DFT results

We ran MS0 on boron arsenate (space group F-43m) (using the BNbO4 cell parameters) and found that its computed E_gap is 1.97 eV. When Rh3Sn (space group Pm-3m) (using the Ni3Sn cell parameters) is calculated with LDA (VWN), the computed E_gap is 0.00 eV. When La2Si (space group Cmcm) is calculated with r²SCAN+SOC, the computed E_gap is 0.00 eV. When Zn2TiSnO6 (space group R3) is calculated with DD-PBE0, the computed E_gap is 4.67 eV.